Computed values

Q: What does DFT-r2SCAN give for cleavage through a sheet of interstitial H in the (10-10) plane of N4 Si3 (space group #176) (β-Si3N4-type structure, 9.06 H per nm² or 2 per primitive cell of the plane, neutral cell, cut between atomic planes 1.24 Å apart, with Si outermost on both sides, with H on the relaxed surface after cleaving) (remark: may depend on the slab's thickness; on a k-mesh that may miss the band edges)?
A: The calculated electronic gap of the slab including its surface bands is 3.21 eV.